Computed values

LDA run on Ti3Nb3Pt2 (space group R32) finished: density of states within about 0.2 eV of the Fermi energy = 0.659 states/eV per atom
PBEsol run on CsCl-type CoSi finished: density of states within about 0.2 eV of the Fermi energy = 0.901 states/eV per atom, average band velocity magnitude at EF = 2.449 10⁵ m/s, near-EF spin polarization = -54.28 %, largest local magnetic moment (spin contribution) = 0.473 μ_B